r2SCAN+rVV10 predicts that polar orthorhombic (Pca21) HfO2 with Y on 12.5% of the cation sites and compensating vacancies on 3.12% of the O sites, with the dopants filling adjacent cation planes in turn, normal to the polar phase's c axis (stress-free, Hf28Y4O62 cell) (remark: a more distorted form of the stress-free polar phase is lower) has a tr(ε^S)/3 (static, relative) of 21.2, a static dielectric constant along the long a axis at fixed strain of 18.7, a static relative permittivity εr along the b axis at constant strain of 21.9 and a static relative permittivity εr along the polar c-axis at constant strain of 22.9. ωB97X-D3(BJ) predicts that the reaction of TaBr5 with N2H4 to form Ta(NH2NH)Br4 and HBr in the gas phase has a length of the newly formed Ta–N bond in the first product of 1.95 Å, a Ta–N Mayer bond order in the first product (new bond) of 1.62, a Hirshfeld atomic charge of tantalum in product 1 of 0.50 e, a H-Br bond length in the second product (bond formed by the reaction) of 1.42 Å and a BO_Mayer(H–Br) of the new bond in product 2 of 0.99. RPBE-D3(0) on r2SCAN+rVV10 geometries predicts that one Ar atom on free-standing graphene with a six-atom hole (one ring) whose 6 rim atoms each carry one H (remark: r2SCAN+rVV10 missed its lab check on the few such cases measured; partly strain, at r2SCAN+rVV10's lattice constant) has a relative energy of the membrane-crossing TS (free gas + sheet = 0) of 2.04 eV and an activation energy for permeation from the physisorbed state of 2.16 eV. r2SCAN+rVV10 predicts that one W atom on a suspended graphene membrane with a four-atom pore made by removing one C and the three atoms bonded to it (as adsorbed) (remark: this method missed its lab check) has an out-of-plane distance from the centre plane of the sheet of 0.00 Å. r2SCAN+rVV10 predicts that the reaction aniline → NHPh* + H* (by N-H scission, opening one of the surface's Si-N bonds) on Si-H/NH-terminated β-Si3N4(0001) (6.0 and 6.0 nm⁻², respectively) (1.50 nm² supercell) (remark: not checked against measurements) has a ΔE, separated reactants → adsorbed products of 1.08 eV. LAK on r2SCAN geometries gives 3C-SiC:Sb (F-43m, [Sb] = 1.8×10²¹ cm⁻³, 3.7% of Si sites) (periodic dopants in charge state q = 0, undoped lattice parameters from r2SCAN, w/o SOC) (remark: not checked against measurements) an EF − EC of 0.695 eV. B3LYP-D4/C-PCM predicts that the aqueous cleavage of the Si-N bond of Si(SiH3)(NH2)2-NHSiH3 (a cluster model of silicon-rich nitride) by F⁻ (3 further explicit waters, etchant at 1 mol/L, associative path) (remark: this method missed its lab check; the vibrations don't confirm a saddle; ωB97M-V's Si-N barriers are far below those from measured etch rates) has a free energy rise between the two structures that determine the ωB97M-V barrier (25 °C) of 88.9 kJ mol⁻¹. vdW-DF2 gives AlEt3 adsorbed on TiN(111), with a full layer of NH in the places of the next N (undissociated, 1.08 molecules/nm²) (remark: an idealized termination) a shortest Al_ads–N_surf bond distance of 2.20 Å. HSE06-D3//r2SCAN+rVV10 gives adsorption structure of Si2Cl6 on bare, non-hydroxylated m-HfO2(-111) (coverage 0.76 per nm², reacted: split into Si2Cl4 (on Hf and O) and 2 × Cl (on Hf), 2 Si-Cl bonds opened) (remark: not checked against measurements; other products may be lower) a reactive adsorption energy relative to the gas-phase molecule (negative = exothermic) of -4.55 eV. CCSD(T)//ωB97X-D3(BJ) predicts that the gas-phase ion-pair formation e⁻ + SnF(NH2)2 → Sn(NH2)2⁺ + F⁻ + e⁻ (remark: not checked against measurements) has a thermodynamic threshold energy at 0 K of 8.31 eV. optB88-vdW//rev-vdW-DF2 predicts that the reaction MoI4(g) + 3 SiH3CH3(g) → MoSi2(s) + SiI4(g) + 9/2 H2(g) + 3 CH3(g) (remark: this method missed its lab check, putting depositions too far uphill) has an electronic energy of reaction of 3.67 eV, a free energy of reaction, ΔGr, at 200 °C and a partial pressure of 1 bar for each gas of 0.85 eV, a free energy of reaction, ΔGr, at 300 °C and a partial pressure of 1 bar for each gas of 0.36 eV and a free energy of reaction, ΔGr, at 400 °C and a partial pressure of 1 bar for each gas of -0.14 eV. PBE0-D3(BJ) gives the gas-phase reaction SiCl(CH3)3 → C2H6 + SiClCH3 (remark: not checked against measurements) a molar enthalpy of reaction at 298 K of 255.5 kJ mol⁻¹ and a ΔS_reaction (T = 298 K, P = 1 bar) of 162 J/(mol K). PBEsol (partly with r2SCAN force constants) + T-matrix and Boltzmann transport gives Mg on Zn's site in wurtzite ZnO [P63mc] (neutral, 1e20 defects/cm³) (remark: the same calculation in r2SCAN missed its lab check; the longest shear waves are probably too slow) an average inverse relaxation time for phonon-defect scattering at 0.5 THz (mass term only) of 0.0049 ns⁻¹ and an average inverse relaxation time for phonon-defect scattering at 1 THz (mass term only) of 0.071 ns⁻¹. DFT-r2SCAN predicts that an O atom (bonded to 2 In and 1 Ga; 2.71 Å from the defect) at an O vacancy holding one H (charge -1; as H on metal; the missing O was bonded to 2 In and 1 Zn; nearest metals Zn at 1.4 Å, Ga at 1.5 Å, In at 2.4 Å, Zn at 2.9 Å and Zn at 3.5 Å) in amorphous InGaZnO4 (cooled at 3 K/ps) (remark: not checked against measurements; a learned potential made the glass; metals trap two of the electrons, and in HSE06 such forms are almost never as stable as charge +1; without the cell's charged background, about 0.2 eV higher per unit of positive charge; with the core hole its sign may differ) has an initial-state contribution to the O 1s binding energy shift from the average over O atoms in the defect-free film of 0.01 eV and a defect-induced initial-state shift in the O 1s binding energy of the same atom of -0.03 eV. DFT-r2SCAN predicts that Cu_i migration in Ti2CN [I41/amd] (ordered alloy) has a QB(Cu, TS) from Bader charge analysis of 0.26 e, a local magnetic moment on Cu in the transition state of 0.0 μB, a V_rel (saddle point) of 18.6 Å³, a minimum Cu-N distance at the transition state of 1.76 Å, a minimum Cu-C distance at the transition state of 1.82 Å and a minimum Cu-Ti distance at the transition state of 2.04 Å. RPBE//rev-vdW-DF2 gives the reaction Al(CH3)2ClI* + TaI4* → Ta(CH3)I4* + Al(CH3)ClI* on the Al-terminated Al3Ta(110) surface (remark: only an estimate, as no saddle converged) an activation energy relative to the separately adsorbed reactants of 2.44 eV. DFT-HSE06 predicts that H_i point defect near the interface of a-HfO2 on a-In3GaZn2O8 (on the a-In3GaZn2O8 side, 6.3 Å from interface 1, bonds: 1 O at charge +1, 2 In at charge -1) (remark: one site in one model; one charge is only metastable; the glass itself may hold the carrier; its depth differs with its charge; this method missed its lab check; includes rebonding) has a configuration-coordinate difference ΔQ between the +1 and -1 charge states of 17.8 amu^½ Å. DFT-PBEsol gives wurtzite ZnO containing 16.7 at.% strontium relative to total cations (unstressed, one Zn40Sr8O48 SQS, uniform polarity inversion across the flat-layer hexagonal state) (remark: the same calculation in r2SCAN+rVV10 missed its lab check; real films switch at far lower fields) an ideal coercive field from the steepest point of the switching energy profile, forward of 18.5 MV/cm and a theoretical intrinsic coercivity from the steepest slope of the polarization-reversal path, backward of 17.8 MV/cm. B3LYP-D4/C-PCM gives the third intermediate in the aqueous cleavage of the Si-O bond of SiF3-OSiH3 (a cluster model of SiO2) by H2PO4⁻ (3 further explicit waters, etchant at 1 mol/L, associative path; at this point: adduct) a d(Si–O) for the bond to the leaving group of 1.800 Å. a collision-limit estimate on CCSD(T)//PBE0-D3(BJ) gives the gas-phase reaction Sn(SiH3)Cl3 → Sn(SiH3)Cl2 + Cl (remark: not checked against measurements) a log₁₀ of the upper-bound high-pressure-limit rate coefficient in s⁻¹ at 200 °C of -21.9, a log₁₀ of the upper-bound high-pressure-limit rate coefficient in s⁻¹ at 300 °C of -15.0 and a log₁₀ of the upper-bound high-pressure-limit rate coefficient in s⁻¹ at 400 °C of -10.2. r2SCAN+rVV10//rev-vdW-DF2 predicts that cyclo-C(CH2CH3)CCHCHCH adsorbed on Ru(10-15) (remark: the same calculation in rev-vdW-DF2 missed its lab check) has a ΔEf [CH4(g)/H2(g) reference] of 5.24 eV. r2SCAN + T-matrix and Boltzmann transport gives F replacing As in AlAs (charge state +2, off-center F, free-carrier scattering neglected, defect concentration 1×10²⁰ cm⁻³) (remark: this method missed its lab check on dopants that give free carriers; the defect's scattering is probably a little low) a phonon thermal conductivity kph at 300 K for a Casimir length of 20 nm of 5.71 W m⁻¹ K⁻¹, a phonon thermal conductivity kph at 300 K for a Casimir length of 100 nm of 10.2 W m⁻¹ K⁻¹ and a phonon thermal conductivity kph at 300 K for a Casimir length of 1000 nm of 16.5 W m⁻¹ K⁻¹. rev-vdW-DF2 gives the loss of one Cl atom from adsorbed RhCl(CO)2 to the Rh(111) surface, leaving Rh(CO)2* and Cl*, at a NH precoverage of 4.0 per nm² (surface cell area 1.01 nm²) a rhodium-chlorine distance in the activated complex (bond being broken) of 3.31 Å, an imaginary frequency of the transition state (magnitude, rigid slab) of 93 1/cm, a total net Bader charge of the adsorbed species in the TS geometry of -0.60 e and a ΔE_ZPE‡ for the forward reaction of -0.01 eV. PBE0-D3(BJ)//ωB97X-D3(BJ) predicts that the gas-phase dissociative ionization e⁻ + GeCl3(OSiMe3) → GeCl2(OSiMe3)⁺ + Cl + 2 e⁻ (remark: not checked against measurements) has a thermodynamic threshold energy at 0 K of 11.59 eV.